A La–La defect pair (La_Al–La_Al) in corundum (aluminium oxide) (ground-state configuration in each charge state) was studied in DD-r2SCAN (remark: the supercell may bias an open shell's anisotropy; not checked against measurements), where its slope of defect formation energy vs. (001) biaxial tensile strain, charge state -1, Fermi level at VBM equals -1400 meV/%, its minimum ∂E_form/∂ε over orientations, uniaxial tension along [100] with lateral relaxation, charge state -1, Fermi level at E_v equals -550 meV/% and its max. dE_f/dε over orientations (uniaxial stress ∥ [100], tensile ε > 0, q = -1, E_F = E_VBM) equals -451 meV/%.
Within DD-PBE0 on HSE06 geometries, a Cr atom occupying a Sn lattice site in rutile stannic oxide [P42/mnm, No. 136] (charge +1, spin 1/2, about D2h symmetry, nucleus: Cr with 6 O at 1.89 to 1.90 Å, part of the defect and with the most spin) (remark: not checked against measurements; the ground state is unsure) is found to have a chromium-53 nuclear quadrupole coupling constant (NQCC) of -33.2 MHz.
Within rev-vdW-DF2//r2SCAN+rVV10, the reaction Zr(C2H5)3* + F* + Zn(C2H5)2(g) → Zr(C2H5)4* + ZnF(C2H5)(g) at a top Zr atom (originally bonded to 6 F) on β-ZrF4(-111) (1.80 nm² cell) (remark: not checked against measurements) is found to have a ΔE of ligand uptake of 1.43 eV.
Within r2SCAN, an O atom (bonded to 1 In and 2 Ga at 1.86 to 2.22 Å) in In-Ga-O in the amorphous phase (In:Ga at. ratio 2:1) (defect-free, melt-quenched sample 8) (remark: such values missed their lab check; a learned potential made the glass) is found to have a ¹⁷O quadrupole coupling constant (C_Q) of 4.91 MHz and an electric-field-gradient (EFG) asymmetry η of 0.49.
The band of the C-H stretch of CH bonded to two O (one mode per cell) at the reacting site after the step O-HfCl3* + HCOOH → O-HfCl2(O2CH)* + HCl (earlier: HfCl4 binds at O-H and loses Cl as HCl) on α-cristobalite SiO2(101) with 4.9 single silanols per nm² (1.6 nm² cell) was studied in PBEsol (remark: another conformer than in r2SCAN+rVV10; the product may have lower forms), where its bond length averaged over the stretching bonds equals 1.108 Å.
Within r2SCAN, an Au interstitial defect in Ta2C (ditantalum carbide) [P-3m1, No. 164] is found to have a partial charge on gold from Bader analysis of -1.74 e, an atomic magnetic moment of gold of 0 Bohr magnetons, a defect relaxation volume of 22.6 Å^3 and a minimum Au-Ta distance of 2.37 Å.
Ta on Hf's site next to Zr on Hf's site in monoclinic HfO2 [P21/c] (charge -1, spin 1, about C1 symmetry, nucleus: Ta with 7 O at 2.10 to 2.26 Å, part of the defect and with the most spin) was studied in DD-PBE0 on HSE06 geometries (remark: transition-metal guests' couplings missed their lab check; much of the isotropic part may be the PAW potential's error; the PAW potential made test molecules' isotropic parts too large; the orbital term is left out, and may be large; the isotropic part lacks core polarization), where its Fermi contact term of the ¹⁸¹Ta hyperfine coupling equals -483 MHz.
A Ca–P defect pair (Ca_Ga–P_N) in wurtzite gallium(III) nitride (N↑ − N↓ equivalent to 0 μB at q = +3 and 1 μB at q = +2, higher-lying local minimum at q = +2) was studied in DD-r2SCAN (remark: it has rearranged away from the named sites; one charge is never the lowest (negative U); the same atoms are lower as another defect), where its (2+/3+) CTL above the VBM equals 0.88 eV and its (2+/3+) CTL below the CBM equals 2.81 eV.
A Co atom occupying a La lattice site in A-type lanthanum(III) oxide (net magnetization 5 μB (q = +1), 4 μB (q = 0)) was studied in r2SCAN (remark: the host also self-traps holes; such energies were too low in their lab check), where its optical ionization energy (vertical) for hole detrapping from charge +1 equals 1.86 eV.
Within RPBE//rev-vdW-DF2, atomic F adsorbed on Ru/Si-terminated CsCl-type RuSi(110) precovered with 14.4 F per nm² (0.97 nm² surface supercell) (remark: the same calculation in rev-vdW-DF2 missed its lab check on clean surfaces; the surface itself rearranges; the layer rearranges into a lower form than its reference; an adsorbed state may be short-lived; the layer has a lower arrangement that the search missed; the search may have missed a lower arrangement of the layer; may include a further rebuilding of the surface; the layer is metastable) is found to have an adsorption energy (negative values indicate binding) of -3.67 eV.
Within r2SCAN+rVV10, a top Fe atom (originally bonded to 5 Cl) carrying 2 CH3CN on FeCl2(10-14) (1.50 nm² cell) is found to have a Bader net atomic charge (NAC) of Fe of 1.40 e, a total net charge on the ligands (Bader) of 0.03 e, an outward displacement of the Fe atom of 1.31 Å, a bond length from the Fe atom to its nearest bonded surface atom of 2.24 Å and a number of surface bonds retained by the Fe atom of 2.
Within r2SCAN, a Ga atom (bonded to 4 O; to 5 O without the defect; 1.86 Å from the defect) at an O vacancy (charge 0; the missing O was bonded to 1 In and 2 Ga; nearest metals Ga at 1.6 Å, In at 1.7 Å, Ga at 1.9 Å, Ga at 3.0 Å and Ga at 3.4 Å) in In-Ga-O in the amorphous phase (In:Ga at. ratio 1:2) (remark: not checked against measurements; a learned potential made the glass; with the core hole its sign may differ) is found to have an initial-state contribution to the Ga 1s binding energy shift from the average over Ga atoms in the defect-free film of 0.30 eV and an initial-state chemical shift of the Ga 1s XPS binding energy from the same atom's defect-free value of 0.65 eV.
An O atom (bonded to 2 Ga and 2 Zn at 1.87 to 2.39 Å) in In-Ga-Zn oxide (amorphous, 1:4:1 metal atomic ratio) (defect-free, melt-quenched sample 8) was studied in r2SCAN (remark: such values missed their lab check; a learned potential made the glass), where its ¹⁷O quadrupole coupling constant (C_Q) equals 4.51 MHz and its electric-field-gradient (EFG) asymmetry η equals 0.56.
Within detailed balance with unit sticking on rev-vdW-DF2, CH3OH on Al-terminated ZrAl3(110) with the ZrAl₃-type (D0₂₃) structure (remark: this method missed its lab check on binding energies) is found to have a log10 of the desorption rate constant in s⁻¹ at 200 °C of 8.4, a log10 of the desorption rate constant in s⁻¹ at 300 °C of 9.6 and a log10 of the desorption rate constant in s⁻¹ at 400 °C of 10.5.
C2H6* on rutile TiO2(110) chlorinated with 2.6 on-top and 2.6 bridging Cl per nm² (undissociated, 0.87 molecules/nm²) was studied in r2SCAN+rVV10, where its energy cost of deforming the surface to its adsorbed geometry equals 0.03 eV, its deformation energy of the adsorbate equals 0.03 eV, its adsorbate-surface interaction energy E_int at the adsorbed geometry equals -0.56 eV and its nonlocal vdW term of the adsorption energy equals -0.29 eV.
the reaction Sc(Me-amd)Cp2(g) + 4 SiH2I2(g) → ScSi(s) + 3 SiI2(g) + 6 C2H2(g) + 2 HCN(g) + 13/2 H2(g) + 2 I(g) (Me-amd: N,N'-dimethylacetamidinate) was studied in rev-vdW-DF2 (remark: this method missed its lab check, putting depositions too far uphill), where its E_elec(products) − E_elec(reactants) equals 26.40 eV, its ΔG_rxn (200 °C, each gas at 1 bar) equals 15.11 eV, its ΔG_rxn (300 °C, each gas at 1 bar) equals 13.07 eV and its ΔG_rxn (400 °C, each gas at 1 bar) equals 11.01 eV.